Computed values

crystal; symmetry; functional; B_0 [GPa]; measured
ScTaMo4; F-43m; HSE; 218; -
Rb2NaLiZn2Se4; C222; PET-OMat-S (machine-learned potential); 23; -
TiGeN2O; Cc; GGA-PBEsol; 83; -
Hg4Mg3Se2Te5; R3m; PET-OMat-S (machine-learned potential); 36; -
PdNiAuIn; Pmmm; GGA-PBEsol; 168; -
InGa2Sb2P; Cmc2_1; PET-OMAD-S (machine-learned potential); 53; -
Ba2Sb2O2Te3; C2/m; MACE-MPA-0 (machine-learned potential); 31; -
Hf3SnO8; P-43m; GGA-PBEsol; 239; -
Sc3Ru3BP2; P-62m; GGA-PBEsol; 192; -
Y2ScInN4; Pmm2; MACE-MPA-0+D3(BJ) (machine-learned potential); 178; -
scandium orthoaluminate; P2_1/m; PET-OMAD-S (machine-learned potential); 150; ScAlO3 (GdFeO3-type perovskite, Pnma): bulk modulus 218 GPa (isothermal, from high-pressure compression)
Ca2PN3; Cmc2_1; PET-MAD-S 1.6+D3(BJ) (machine-learned potential); 131; -
Sn2Ge3C; Imm2; r²SCAN; 71; -
LaCeIr2Ga6; Amm2; MACE-MPA-0 (machine-learned potential); 79; -
Au8Sn; I4/mmm; GGA-PBEsol; 154; -
TiNbMoGa; P4mm; HSE; 175; -
La2IrTe; R-3m; HSE; 67; -
LiCuSc2S4; I-42m; DFT-LDA; 61; -
titanium sesquisulfide; C2/m; r²SCAN; 89; -
V2Pd3; I4/mmm; GGA-PBEsol; 214; -
Zr2NbB6; P6/mmm; GGA-PBEsol; 266; -
Zr2Zn2GaAl; P-6m2; PET-OMAD-S (machine-learned potential); 110; -
Be2Zn; Fd-3m; N12; 122; -
HgCd4STe4; R3m; Stillinger-Weber (force field); 46; -
CsZn4P2As; P4/mmm; PET-MAD-S 1.6 (machine-learned potential); 41; -
MgAu2Al; P63/mmc; HSE; 107; -
Y3Sc2InN6; C2/m; GGA-PBEsol; 180; -
CuBSe2; C2/m; PET-OMat-S (machine-learned potential); 30; -
ordered ScSe0.5S0.5; P6_3/mmc; PET-OMat-S (machine-learned potential); 91; -
Gd3Na2InS6; C2/m; SevenNet-0 (machine-learned potential); 43; -
Zr2PdIn; P4/mmm; GGA-PBEsol; 120; -
Cu6SnSb; Fm-3m; PET-OMat-S (machine-learned potential); 107; -